rev-vdW-DF2 predicts that B2NP (Pmm2) (at 1.5 GPa) has a longest distance from B to its first shell of neighbours of 1.552 Å and a change in volume of -4.616 %.